Compound, Symmetry, Theory, Calculated E_gap [eV], measured
Re2NbTa2, "I4/mmm, #139", DFT-r2SCAN, 0.0, -
FeBi3Sr2O12, "P-31m, #162", DFT-HSE06, 2.8, -
Ga7Ag16TlB8O32, "I-4, #82", r²SCANh, 1.2, -
InSc2Na2RbO6, "P63/mmc, #194", DFT-HSE06, 4.2, -
magnesium sulfide (MgS), "F-43m, #216", r²SCAN+rVV10, 4.1, -
Pd2CsS3, "R-3m, #166", HSE06 with spin-orbit coupling, 1.8, -
CaNaSb, "F-43m, #216", DFT-r2SCAN, 1.9, -
In3Ir6SbS4, "P2/m, #10", DFT-HSE06, 0.3, -
FeMnAs, "F-43m, #216", DFT-r2SCAN, 0.0, -
Cs4SrHgF8, P4/mbm, DFT-HSE06, 4.0, -
PbSr3O4, "R3m, #160", HSEsol, 2.7, -
Al4InZnAs5Te, "Pmc21, #26", DFT-r2SCAN, 1.9, -
Si12AsN15, "P3, #143", DFT-HSE06, 4.9, -
Cd10GdNaO8S4, "P1, #1", DFT-HSE06, 1.6, -
KGaS2, C2/c, DFT-HSE06, 3.8, -
ScSbS3, "P21/m, #11", DD-RSH-CAM with spin-orbit coupling, 1.5, -
Ba3Ge2Si2Te, "I-42m, #121", an optimally tuned hybrid with spin-orbit coupling, 1.2, -
Mg15Bi2Te12, "R-3, #148", DFT-HSE06, 2.4, -
MnFeTiSb2P6O24, "P1, #1", r²SCAN+U, 0.2, -
Al2CuLi6, "R-3m, #166", DFT-r2SCAN, 0.0, -
In10MgSe10S6, "R3m, #160", DD-r²SCANH with spin-orbit coupling, 1.2, -
Ti4Sb2Se3S8, "P3, #143", DFT-HSE06, 0.0, -
KNaLa4Ge2Te3, P3m1, DFT-r2SCAN, 0.3, -
Be4PoSe3, "Pmm2, #25", DFT-HSE06, 1.9, -
TiZr2Sr4O8Se2, "Pc, #7", DFT-r2SCAN, 1.9, -
PtCdO3, "R-3, #148", DFT-HSE06, 2.8, -
GaTe, R3m, DFT-HSE06, 1.3, "GaTe (layered, C2/m): band gap 1.8 eV (0 K)"
MgK2Ge, "Cmcm, #63", DFT-HSE06, 0.2, -
CuGd15O24, "R-3, #148", DFT-HSE06, 2.4, -
epsilon-bismuth oxide, -, DFT-HSE06, 3.3, Bi2O3 (phase not stated): band gap 2.8 eV (n-type electrode)
IrTaF9, P-1, DFT-HSE06, 1.9, -
Al2Y4C5, "P2/m, #10", DFT-r2SCAN, 0.0, -